According to HSE06-D3(BJ)//r²SCAN+rVV10, the reaction N-H* + MoF6 → N-MoF5* + HF on AlN(0001), with NH2 on three in four of the top Al atoms and NH3 on the rest (1.00 nm² cell) (remark: r2SCAN+rVV10 missed its lab check on barriers; a lower path may exist; a proton moves first, over the path's highest saddle; the polar slab has an unscreened field) has a transition-state energy of a proton's move on adsorption (relative to the separated reactants) of 0.18 eV.